Computed values

RPBE//rev-vdW-DF2 gives SiCl$_{2}$(CH$_{3}$)$_{2}$* dissociation to SiCl(CH$_{3}$)$_{2}$* + Cl* at the (0001) surface of ruthenium an energy of the transition state relative to the gas-phase reactant of 1.20 eV.
r²SCAN+rVV10//rev-vdW-DF2 gives the reaction H2O* → OH* + H* on Mo(110) precovered with 2.7 CH2CHCH2 per nm² (1.12 nm² cell) (remark: the same calculation in rev-vdW-DF2 missed its lab check on clean surfaces' barriers; any barrier to entering the layer is left out) an energy of the transition state relative to the gas-phase reactant of -0.27 eV.